Simulation summary

hexagonal Cu₅In(10-10) surface [No. 189], slab thickness = 15.9 Å by DFT (LDA) → near-Fermi-level density of states (DOS, window half-width ≈ 0.2 eV) 0.328 states/eV per atom
ScNi2Al [Fm-3m], (110) surface, 6.3 Å film by DFT-r2SCAN (remark: doubtful) → near-Fermi-level density of states (DOS, window half-width ≈ 0.2 eV) 0.650 states/eV per atom